Formula & Symmetry & Functional & Remark & E$_{form}$ [eV/atom] \\
\hline
Tl$_{2}$MoO$_{2}$S$_{2}$ & C2/c & DFT (PBEsol) & - & -1.00 \\
Sr2As2O2Se3 & C2/m & PBEsol+D3(BJ) & doubtful: it includes the strain energy of another functional's geometry & -1.47 \\
CaGa3Al & I4mm & PET-OMAD-S (machine-learned potential) & - & -0.34 \\
CsRbK2MgAs2 & R3m & SCAN+rVV10 & doubtful: it includes the strain energy of another functional's geometry & -0.50 \\